Computed values

ZrAl3 [I4/mmm, #139], F_i–Vac_Zr pair, Al3Zr-type structure by DFT (PBEsol) (remark: not checked against measurements) -> relative formation energy of F (most stable site = 0) under extreme Al-rich conditions, at which a native defect forms at no energy cost 0.00 eV, relative formation energy of F (most stable site = 0) under extreme Zr-rich conditions, at which a native defect forms at no energy cost 1.38 eV, E_f − E_f,min for F sites at mid-range chemical potentials 0.08 eV